Calculated properties

formula; method; remark; result
cubic Sr₃SnO (100) deposited on triclinic HfZrO₄ (001) [baddeleyite (001)]; r²SCAN+rVV10 with HSE06 band edges; this method failed a lab check: a barrier's change between two metals on one substrate; "electron injection barrier 0.893 eV; hole injection barrier 4.48 eV"
R-3c TeO3(10-11) on C2/m HgCdO2(11-1); r²SCAN+rVV10; -; "W_sep 1.07 J/m2; shortest film–substrate distance 1.88 Å; potential step due to the interface dipole 0.938 eV"
fcc Cu (111)/orthorhombic CaCl₂ (100); r²SCAN+rVV10; -; "shortest film–substrate distance 2.41 Å; potential step due to the interface dipole -0.500 eV"
R-3m RbLuS2(0001) on F-43m ZnS(111)A; r²SCAN+rVV10 with HSE06 band edges; -; "ΔEv (RbLuS₂ relative to ZnS) 2.74 eV; ΔEc (RbLuS₂ relative to ZnS) 2.57 eV"
CoAl on Cd2SeTe(110); r²SCAN with HSE06 band edges; "this method failed a lab check: a barrier's change between two contacts on one III–V crystal; this method failed a lab check: a barrier's change between two nitrides or other such compounds on Si or Ge"; "electron injection barrier -0.0854 eV; hole injection barrier 1.18 eV"
orthorhombic RbO (011)/trirutile MgTa₂O₆ (101); r²SCAN+rVV10; -; "W_sep 0.403 J/m2; shortest film–substrate distance 1.97 Å; potential step due to the interface dipole -2.03 eV"
hexagonal Hf (0001)/tetragonal Cu₂CdSiTe₄ (103); r²SCAN+rVV10; this method failed a lab check: work of separation; W_sep 2.52 J/m2
L12 NbIr₃ (100)/hexagonal Co (101̄0); r²SCAN+rVV10; -; "W_sep 4.90 J/m2; shortest film–substrate distance 2.31 Å; work function of NbIr₃ minus that of Co 0.255 eV"
tetragonal Ba₂SnO₄ (001)/cubic CsF (100); r²SCAN+rVV10; -; "W_sep 0.807 J/m2; shortest film–substrate distance 2.71 Å; potential step due to the interface dipole 0.793 eV"
C15 ZrW₂ (110)/trigonal Si₃N₄ (101̄0); r²SCAN+rVV10; this method failed a lab check: work of separation; W_sep 4.18 J/m2
cubic CdS (110)/cuprite Cu₂O (110); r²SCAN+rVV10; -; shortest film–substrate distance 2.14 Å
P63/mmc NiAs(10-10) on F-43m InAs(110); r²SCAN+rVV10 with HSE06 band edges; this method failed a lab check: a barrier's change between two metals on one substrate; "electron injection barrier -0.266 eV; hole injection barrier 0.557 eV"